Calculated properties

HSEsol run on NbTaO2Br4I2 (#8), -0.8% uniaxial strain along [001] finished: theoretical band gap E_g = 1.7 eV
HSE06 run on NiRu2 (#189) finished: theoretical band gap E_g = 0.0 eV